Calculated properties

Ru(0001) at a terrace loading of 1.0 F/nm², etch step *RuOF2 + *F → RuOF3(g) (the Ru is an adatom, and takes F from the terrace), A = 1.01 nm² per surface cell | RPBE//r2SCAN+rVV10 (remark: not checked against measurements) | reaction energy to the adsorbed products, before desorption: 0.54 eV | energy of reaction forming the adsorbed product, lowest-energy structure found: 0.14 eV
methylated amorphous SiO2 (a model of SiOCH), with 2.8 Si-CH3 and 1.4 OH per nm², reaction O-H* + Ru(EtCp)(dmpd) → O-Ru(EtCp)* + Hdmpd (Ru(EtCp)(dmpd) = (2,4-dimethylpentadienyl)(ethylcyclopentadienyl)ruthenium) at a full inhibitor layer of acetic acid (bound by AcOH + OH* → C2H3O2* + H2O; 0.7 per nm²), 1.45 nm² cell | optB88-vdW//r2SCAN+rVV10 (remark: not checked against measurements; one patch of a glass that a learned potential made; the slab may have a lower form) | E(adsorbed products) − E(separated reactants): -0.10 eV | overall reaction energy, separated reactants to separated products: 1.41 eV
otherwise H-covered Si(001) with a (2×1) reconstruction, reaction AsH2* + H* → AsH* + H2(g) (elimination from an adsorbed fragment; the group's H leaves with the other site's H) at neighbouring atoms of two dimers in one row (Si-AsH2 and Si-H), lateral cell area of 2.36 nm² | rev-vdW-DF2//r2SCAN+rVV10 (remark: not checked against measurements; its electronic state is in doubt; the path's product lies well above the lowest) | ΔE_rxn (separated products): 2.02 eV | desorption energy of the volatile product: 0.04 eV
clean (110) facet of Mo, reaction MoCl5 → MoCl5* (between the inhibitors) at a full inhibitor layer of butanethiol (bound by BuSH → C4H9S* + ½ H2; 5.9 per nm²), less one molecule per cell,, slab cell with a surface area of 1.54 nm² | r2SCAN+rVV10 (remark: not checked against measurements; the inhibitors move aside, over an unknown barrier) | E(adsorbed products) − E(separated reactants): -4.01 eV
non-crystalline InGaZnO4 with 6.9 surface OH groups per square nanometer, reaction BuSH → SBu* + H* (by S-H scission; BuSH = butanethiol), slab cell with a surface area of 1.16 nm² | rev-vdW-DF2//r2SCAN+rVV10 (remark: not checked against measurements; one patch of a glass that a learned potential made; the slab has a lower form) | E(adsorbed products) − E(separated reactants): -1.63 eV
reaction of Rh(acac)2* with O* to form Rh(CH3C(O)CHC(CH2)O)(acac)* and OH* on the Rh(211) surface, acac: acetylacetonate | optB88-vdW//rev-vdW-DF2 (remark: this method puts whole depositions too far uphill) | ΔE of reaction with adsorbates at infinite separation: -0.49 eV
the reaction SiH2F2* → SiH2F* + F* on W(110) | optB88-vdW//rev-vdW-DF2 (remark: not checked against measurements) | ΔE of reaction with adsorbates at infinite separation: 0.15 eV
MoOCl4* + SiI3* -> MoOCl3* + SiClI3* on Si-terminated tetragonal MoSi2 (112) | rev-vdW-DF2 (remark: this method puts whole depositions too far uphill; the surface itself rearranges; an adsorbate has partly split) | ΔE of reaction with adsorbates at infinite separation: -1.01 eV
the reaction Ta((CH3)3CN)(N(CH3)2)3* → Ta(N(CH3)2)3* + (CH3)3CN* on Si-terminated TaSi2(10-12) | rev-vdW-DF2 (remark: this method puts whole depositions too far uphill) | ΔE of reaction with adsorbates at infinite separation: -1.43 eV